monoclinic Sn₂Ta₂O₇ [C2/m], +2% (001) biaxial strain / PBEsol / electron band mass 1.11 m0
trigonal Ga₃AlN₄ [P3m1], uniaxial strain ∥ [0001]: +1.6% / GFN1-xTB (tight binding) / cell volume per atom 13 Å³ per atom
CoAsO4 [Pnc2] / mBEEF (remark: doubtful: it includes the strain energy of another functional's geometry) / formation energy -1.4 eV per atom
Ba4SbTe2Br [I4/mmm] / r2SCAN / cell volume per atom 43 Å³ per atom
trigonal Cd₂Zn₂S₃Se [P3m1], lattice fixed to that of Mg₂Zn₂S₃Se / HSE03 / calculated E_g 2.3 eV
C12H4N2O2 [P-1] / r2SCAN+D3(BJ) / cell volume per atom 11 Å³ per atom
trigonal BeMn₂Se₂Te [P3m1] / MACE-MPA-0 (machine-learned potential) (remark: not the ground state) / bulk modulus K 47 GPa
trigonal GeC [P3m1], lattice fixed to that of SiC / HSE06 / electron band mass 0.46 m0
tetragonal ZrNi₂Si₃ [I4/mmm] / MACE-MPA-0 (machine-learned potential) / G_VRH 81.72 GPa / modulus of elasticity (Hill average) 205.6 GPa / single-crystal elastic constant C11 257.9 GPa / single-crystal elastic constant C12 56.29 GPa / single-crystal elastic constant C13 106.3 GPa / single-crystal elastic constant C33 223.2 GPa
NaSbF6 [Fm-3m] / r2SCAN+SOC (remark: doubtful) / hole effective mass (harmonic mean over directions) 4.839 m0
tetragonal Ca₃SnSe₄ [P4/mmm] / vdW-DF-cx / formation energy -1.8 eV per atom
Sr2SH2 [P-3m1] / PBEsol / extinction coefficient at 193 nm 1.447
Ba2Mg2Sb3 [C2/m], -0.5% uniaxial strain along [001] / PBEsol / cell volume per atom 33 Å³ per atom
tetragonal CO₂ [P4₂/mnm], P = 2 GPa / PET-MAD-S 1.6+D3(BJ) (machine-learned potential) / lowest optical phonon frequency at Γ (imaginary shown as negative) 125.8 cm⁻¹
hexagonal MoCoGe [P6₃/mmc], P = 6 GPa / vdW-DF-C09 / N(E) within ~0.2 eV of E_F 1.097 states/eV per atom
tetragonal LiNbIrAl [P4/nmm] / r2SCAN / ρ 8.830 g/cm3 / average nearest-neighbor distance 2.661 Å
orthorhombic CoPt₂Cu₃ [Pmmm] / r2SCAN / cell volume per atom 13 Å³ per atom
IrIn2BiO8 [Cmmm], -1.6% biaxial strain in the (001) plane / PBEsol / N(E) within ~0.4 eV of E_F 0.284 states/eV per atom / DOS spin polarization near E_F 12.71 % / largest atomic spin magnetic moment 0.777 μ_B / ΔE vs. the undeformed cell 5.821 meV/atom / ⟨σ_∥⟩ (tension positive) -4.292 GPa
orthorhombic Mg₂HgSnSe₄ [Pmm2] / MACE-MPA-0 (machine-learned potential) / lowest optical phonon frequency at Γ (imaginary shown as negative) 15.68 cm⁻¹
trigonal Pb₂Mg₃SnS₆ [P3m1] / PBEsol / cell volume per atom 21 Å³ per atom
tetragonal RuPt₄Ni₃ [I4/mmm] / r2SCAN / formation energy -0.1 eV per atom
cubic Re₃Si [Fm3̄m], lattice fixed to that of Ti₃Si / HSEsol / calculated E_g 0.0 eV
trigonal SiP₄Se₇ [P3̄m1] / PBE0-1/3+SOC / calculated E_g 0.6 eV
monoclinic Pd₃Ag₂Cu₂ [C2/m] / HSE06 / formation energy -0.1 eV per atom